DFT results

hydrogen interstitial in melt-quenched amorphous InGaZnO4 (3 K/ps), -1 charge state, hydroxyl O coordinated to In (2.13 Å), Zn (2.29 Å) and In (2.35 Å), H 1.51 Å from its second-nearest O by r2SCAN meta-GGA (remark: a learned potential made the glass; this method's wavenumbers just missed their lab check) -> harmonic wavenumber of the O–H stretching mode 2916 1/cm, O–H bond distance 1.002 Å, Bader charge of H 0.63 e